Crystal; Symmetry; Case; Theory; Result; measured
LaAlSn; P-6m2; -; HSE06; minimum optical phonon frequency ω_min at the Γ point (imaginary modes negative) -65.85 1/cm; -
Rb2PdTeSe; Imm2; -; r2SCAN; "minimum optical phonon frequency ω_min at the Γ point (imaginary modes negative) 49.36 1/cm; mean electronic dielectric constant ε∞ 6.141; orientationally averaged refractive index in the long-wavelength limit 2.478"; -
RuRh4Ti5; P4/mmm; -; r2SCAN; minimum optical phonon frequency ω_min at the Γ point (imaginary modes negative) 59.33 1/cm; -
Hf2TaC3; P-3m1; -; PBEsol; minimum optical phonon frequency ω_min at the Γ point (imaginary modes negative) 106.0 1/cm; -
Lu2S; P63mc; -; SevenNet-l3i5 (machine-learned potential); minimum optical phonon frequency ω_min at the Γ point (imaginary modes negative) 46.64 1/cm; -
ordered LiAlS0.5Se1.5; C2; -; PBEsol; "minimum optical phonon frequency ω_min at the Γ point (imaginary modes negative) 78.54 1/cm; mean electronic dielectric constant ε∞ 4.949; orientationally averaged refractive index in the long-wavelength limit 2.225"; -
Rb5AgSOTe; P4mm; -; SevenNet-l3i5 (machine-learned potential); minimum optical phonon frequency ω_min at the Γ point (imaginary modes negative) 13.69 1/cm; -
ordered Ga0.25Al0.75P0.5Sb0.5; R3m; +2.4% shear strain between [11-20] and [1-100]; GAM; minimum optical phonon frequency ω_min at the Γ point (imaginary modes negative) 49.44 1/cm; -
zincite (ZnO); -; +1% uniaxial strain along [1-100]; r2SCAN; "minimum optical phonon frequency ω_min at the Γ point (imaginary modes negative) 92.00 1/cm; directionally averaged lattice thermal conductivity κL at 300 K 48.79 W/(m K); κL (⊥ c, 300 K) 47.42 W/(m K); lattice thermal conductivity in the c direction at 300 K 51.55 W/(m K); average κL at 300 K (isotopically pure) 54.12 W/(m K)"; "unstrained ZnO (P63mc): thermal conductivity 54 W/(m K) (single crystal, along c, 300 K); unstrained ZnO (wurtzite, P63mc): thermal conductivity 60 W/(m K) (300 K), thermal conductivity 60 W/(m K) (in the basal plane)"
Na2YBiTe4; P2/m; -; PBEsol; "minimum optical phonon frequency ω_min at the Γ point (imaginary modes negative) 34.76 1/cm; mean electronic dielectric constant ε∞ 10.09; orientationally averaged refractive index in the long-wavelength limit 3.176"; -
Ca4Bi2O; I4/mmm; -; r2SCAN+D3(BJ)-ATM; "minimum optical phonon frequency ω_min at the Γ point (imaginary modes negative) 62.73 1/cm; mean electronic dielectric constant ε∞ 8.690; orientationally averaged refractive index in the long-wavelength limit 2.948"; -
Ga2Al5P4Sb3; R3m; +1.5% biaxial strain in the (11-20) plane; PBEsol; minimum optical phonon frequency ω_min at the Γ point (imaginary modes negative) 33.50 1/cm; -
Ga5In3As8; P3m1; -; r2SCAN; minimum optical phonon frequency ω_min at the Γ point (imaginary modes negative) 26.19 1/cm; -
KScCdF6; P312; -; r2SCAN; minimum optical phonon frequency ω_min at the Γ point (imaginary modes negative) 63.54 1/cm; -
MgAlPSe; R3m; -; PBEsol; minimum optical phonon frequency ω_min at the Γ point (imaginary modes negative) 70.44 1/cm; -
CaLaAgSeTe2; Cmcm; on the lattice of SrLaAgSeTe2; r2SCAN; minimum optical phonon frequency ω_min at the Γ point (imaginary modes negative) 37.37 1/cm; -
HfAl5; Cmmm; -1% uniaxial strain along [001]; HSE06; minimum optical phonon frequency ω_min at the Γ point (imaginary modes negative) 144.7 1/cm; -
RbYS2; P63/mmc; -; LDA; minimum optical phonon frequency ω_min at the Γ point (imaginary modes negative) 51.49 1/cm; -
Cs2MgH4; I4/mmm; -0.8% uniaxial strain along [100]; SevenNet-l3i5+D3(BJ) (machine-learned potential); minimum optical phonon frequency ω_min at the Γ point (imaginary modes negative) -250.8 1/cm; -
ordered LiBa0.5Ca0.5Sb; P-3m1; -; PBEsol; minimum optical phonon frequency ω_min at the Γ point (imaginary modes negative) 71.75 1/cm; -
Sn4PbSe5; I4/m; at 8 GPa; PBEsol; minimum optical phonon frequency ω_min at the Γ point (imaginary modes negative) 40.86 1/cm; -
ordered KIn0.5Ga0.5H2; Amm2; -; r2SCAN; minimum optical phonon frequency ω_min at the Γ point (imaginary modes negative) 74.41 1/cm; -
Ni5GeGa; P4/mmm; -; PBEsol; minimum optical phonon frequency ω_min at the Γ point (imaginary modes negative) 129.3 1/cm; -
CuSn2; Fm-3m; on the lattice of IrSn2; r2SCAN; minimum optical phonon frequency ω_min at the Γ point (imaginary modes negative) 120.1 1/cm; -